We ran PET-OMAD-S (machine-learned potential) on MgMoPt₆ in #123 and found that its bulk elastic modulus is 230 GPa.

We ran PBEsol on As₂Mg₂O₈Sr in #148 and found that its bulk elastic modulus is 68 GPa.

When CaHf₂O₆Sr in #26 is calculated with SevenNet-l3i5 (machine-learned potential), the bulk elastic modulus is 156 GPa.

When InPdSn in #186 is calculated with PBEsol, the bulk elastic modulus is 76 GPa.

When ordered Hf₀.₂₅Zr₀.₇₅H₂ in #139 is calculated with r²SCAN, the bulk elastic modulus is 143 GPa.

When Cs4Au3Ag in Pmm2 is calculated with PBEsol, the bulk elastic modulus is 14 GPa.

When AsGaIn₄P₄ in #44 is calculated with PET-MAD-S 1.6 (machine-learned potential), the bulk elastic modulus is 65 GPa.

When C₃Mg₂N₆Zn in #12 is calculated with PET-MAD-S 1.6 (machine-learned potential), the bulk elastic modulus is 104 GPa.

When Ba2AgCuS4 in P4/mmm is calculated with HSE06, the bulk elastic modulus is 52 GPa.

When Ag₅Pt in #47 is calculated with EAM (force field), the bulk elastic modulus is 116 GPa.

When Bi₃In₄O₁₂Sb in #6 is calculated with PBEsol, the bulk elastic modulus is 140 GPa.

We ran PBEsol on Be4Zn2S3Se3 in P3m1 and found that its bulk elastic modulus is 80 GPa.

We ran HSE06 on AsCoLa in #109 and found that its bulk elastic modulus is 86 GPa.

When AgInZr in #194 is calculated with PET-MAD-S 1.6 (machine-learned potential), the bulk elastic modulus is 93 GPa.

When Ge₂MgNdPt in #119 is calculated with PET-OMat-S (machine-learned potential), the bulk elastic modulus is 92 GPa.

When FeGaSn in F-43m is calculated with PET-OMat-S (machine-learned potential) (remark: not the ground state), the bulk elastic modulus is 49 GPa.

When Ru₂TiY in #123 is calculated with PBEsol, the bulk elastic modulus is 167 GPa.

When Cu₃Hg₂Zn in #164 is calculated with HSE06, the bulk elastic modulus is 101 GPa.

We ran HSE06 on Cs₃F₅KRb in #8 and found that its bulk elastic modulus is 24 GPa.

We ran PBEsol on LaS₆SbSn in #149 and found that its bulk elastic modulus is 63 GPa.

When AlTaZr in #74 is calculated with PET-OMAD-S (machine-learned potential), the bulk elastic modulus is 131 GPa.

When Cu₄PtTa in #216 is calculated with HSE06, the bulk elastic modulus is 202 GPa.

We ran PET-OMat-S (machine-learned potential) on In₂P₂Sr in #166 and found that its bulk elastic modulus is 50 GPa.

We ran PBEsol on Au3In4 in Cmmm and found that its bulk elastic modulus is 64 GPa.